DFT results

1. Cd2RbCsP2 in P4mm, same cell size and shape as CsRbCd2As2: r2SCAN mean nearest-neighbor separation 3.038 Å, ⟨dNN⟩ (P site, 4-fold coordination) 2.767 Å
2. Zn5S3Te2 in C2, +3% strain along the [010] axis, no transverse cell relaxation: HSE06 mean nearest-neighbor separation 2.439 Å, distance from zinc to the closest atom in its first coordination shell 2.387 Å, longest Zn–X distance (X = first-shell neighbor) 2.662 Å
3. CuMo3 in Immm, same cell size and shape as Mo3Ag: r2SCAN mean nearest-neighbor separation 2.680 Å, ⟨dNN⟩ (Cu site, 14-fold coordination) 2.937 Å
4. L12 Cu3Pt, +3% strain along the [110] axis, no transverse cell relaxation: r2SCAN mean nearest-neighbor separation 2.605 Å, distance from copper to the closest atom in its first coordination shell 2.605 Å, longest Cu–X distance (X = first-shell neighbor) 2.683 Å
5. lead scandium niobate in P4/mmm, same cell size and shape as Pb2AlNbO6: r2SCAN mean nearest-neighbor separation 2.086 Å, ⟨dNN⟩ (Sc site, 6-fold coordination) 1.989 Å
6. Sn5SSe2Te2 in R3m, same cell size and shape as Pb5SSe2Te2: PBEsol mean nearest-neighbor separation 2.978 Å, ⟨dNN⟩ (Sn site, 6-fold coordination) 3.105 Å
7. BiTeSe in C2/m, same cell size and shape as SbTeSe: r2SCAN mean nearest-neighbor separation 2.688 Å, ⟨dNN⟩ (Bi site, 6-fold coordination) 3.059 Å
8. Cd4PbS3Te2 in R3m, on the lattice of Cd4HgS3Te2: r2SCAN mean nearest-neighbor separation 2.612 Å, ⟨dNN⟩ (Pb site, 4-fold coordination) 2.784 Å
9. Y2Lu3Mg in P4/mmm, same cell size and shape as MgLa3Y2: PBEsol mean nearest-neighbor separation 3.493 Å, ⟨dNN⟩ (Lu site, 12-fold coordination) 3.565 Å
10. Sn4SiGe3 in Pmm2, sheared by +2.25% between the [001] and [100] axes: r2SCAN mean nearest-neighbor separation 2.604 Å, distance from tin to the closest atom in its first coordination shell 2.645 Å, longest Sn–X distance (X = first-shell neighbor) 2.789 Å
11. SnCuScS3 in P21/m, same cell size and shape as YCuSnS3: PBEsol mean nearest-neighbor separation 2.418 Å, ⟨dNN⟩ (Sc site, 6-fold coordination) 2.640 Å
12. Pb3SiO8 in Cmmm, same cell size and shape as Sn3SiO8: r2SCAN mean nearest-neighbor separation 1.873 Å, ⟨dNN⟩ (Pb site, 6-fold coordination) 2.083 Å
13. Sr2Ta2O7 in C2/m, on the lattice of Ca2Ta2O7: r2SCAN mean nearest-neighbor separation 1.929 Å, ⟨dNN⟩ (Sr site, 6-fold coordination) 2.383 Å
14. In3BN2P2 in P-4m2, (001) plane strained biaxially by +1.5%, remaining dimensions unchanged: r2SCAN mean nearest-neighbor separation 2.156 Å, distance from boron to the closest atom in its first coordination shell 2.097 Å, longest B–X distance (X = first-shell neighbor) 2.097 Å
15. H2As2ZrO6 in P-3m1, same cell size and shape as H2P2ZrO6: HSE06+D3 mean nearest-neighbor separation 1.631 Å, ⟨dNN⟩ (As site, 4-fold coordination) 1.615 Å
16. ZnLaSn in P4/nmm, on the lattice of MgLaSn: r2SCAN mean nearest-neighbor separation 3.070 Å, ⟨dNN⟩ (Zn site, 12-fold coordination) 3.199 Å
17. W3Ta2V in P4/mmm, same cell size and shape as TiTa2W3: r2SCAN mean nearest-neighbor separation 2.762 Å, ⟨dNN⟩ (V site, 8-fold coordination) 2.725 Å
18. ZnBa2O3 in Pnma, same cell size and shape as Sr2ZnO3: HSE06 mean nearest-neighbor separation 2.156 Å, mean first-shell distance ⟨R⟩ for the Ba site 2.621 Å
19. Ga3Y6Mg2Si in I4mm, (001) plane strained biaxially by -2.4%, remaining dimensions unchanged: r2SCAN mean nearest-neighbor separation 3.049 Å, distance from yttrium to the closest atom in its first coordination shell 3.002 Å, longest Y–X distance (X = first-shell neighbor) 3.546 Å
20. AlPt3 in Fm-3m, same cell size and shape as Cu3Al: r2SCAN mean nearest-neighbor separation 2.504 Å, ⟨dNN⟩ (Pt site, 8-fold coordination) 2.504 Å
21. Mg2AlSi in Amm2, on the lattice of Mg2GaSi: r2SCAN mean nearest-neighbor separation 2.583 Å, ⟨dNN⟩ (Al site, 9-fold coordination) 2.781 Å
22. Ga4N3P in Cm, on the lattice of Al4N3P: r2SCAN mean nearest-neighbor separation 1.973 Å, mean first-shell distance ⟨R⟩ for the Ga site 1.968 Å
23. Mn2GeS4 in I-42m, on the lattice of Mn2GeSe4: PBEsol mean nearest-neighbor separation 2.310 Å, ⟨dNN⟩ (S site, 3-fold coordination) 2.352 Å
24. AgK2Sb in Cmcm, -2.25% strain along the [100] axis, no transverse cell relaxation: r2SCAN mean nearest-neighbor separation 3.105 Å, distance from antimony to the closest atom in its first coordination shell 2.702 Å, longest Sb–X distance (X = first-shell neighbor) 2.702 Å